| compound | theory | remark | result | observed |
|---|---|---|---|---|
| NbSe2Cl2 in bilayer form | r²SCAN+rVV10 | this method failed a lab check: work of separation | separation work 0.233 J/m2 | - |
| Ag (111)–ZrO2 (100) (polar orthorhombic hafnia structure) interface | r²SCAN+rVV10 | this method failed a lab check: a work of adhesion's change between two substrates | work of interfacial separation per unit area 0.670 J/m2; W_adh (upper limit 2 × metal surface energy) 0.672 J/m2; θc 117 deg | Ag on ZrO2: work of adhesion = 0.43 J/m² (liquid metal) |
| Pm-3m HfRu (111) with an I41/amd Sn (110) overlayer, coincidence cell 4 | r²SCAN+rVV10 | - | interface separation energy 4.08 J/m2; closest atomic contact across the interface 2.74 Å; work function difference (Sn minus HfRu) 0.243 eV | - |
| Ru(0001) on MgTiO3(0001) (ilmenite structure) | r²SCAN+rVV10 | this method failed a lab check: a work of adhesion's change between two substrates | work of interfacial separation per unit area 1.03 J/m2; W_adh (upper limit 2 × metal surface energy) 1.03 J/m2; θc 133 deg | - |